Calculated properties

MgNaAs [Pnma]
functional: PBEsol, on the structure from HSEsol
electronic permittivity in PBEsol: 9.05

V2CoO6 [P-1]
functional: PBEsol, on the structure from r²SCAN+U
electronic permittivity in PBEsol: 7.61